DFT results

* monoclinic O2Zr (P21/c), missing oxygen atom adjacent to a missing zirconium atom (v_O–v_Zr), charge -1, spin 1/2, on the O site with 3 Zr at a mean 2.09 Å, about C1 symmetry, nucleus: Zr with 7 O at 2.02 to 2.29 Å, 2.15 Å from the atom with the most spin: DD-PBE0 on HSE06 geometries (remark: this charge is never the stable one) quadrupolar coupling constant of ⁹¹Zr -21.0 MHz, Voronoi spin population of the atom -0.011 electrons